Simulation summary

crystal & system & method & remark & mean cation Bader charge in cation plane 13 [e] & mean cation Bader charge in cation plane 14 [e] & mean cation Bader charge in cation plane 15 [e] & mean cation Bader charge in cation plane 16 [e] & mean cation Bader charge in cation plane 17 [e] \\
\hline
Au(001)/PbTiO3(001)/SrRuO3(001) capacitor, listed top to bottom, with SrO-ended SrRuO3 and tetragonal P4mm PbTiO3, in short circuit & film 17 cation planes thick, TiO2-terminated, cubic perovskite SrRuO3 and fcc Au both strained to fit the film, abrupt interfaces and a single domain, polarized downward, planes counted in the direction of P & r2SCAN+rVV10 & not checked against measurements; the top electrode is strained by up to 5.7% & 2.32 & 1.43 & 2.31 & 1.43 & 2.28 \\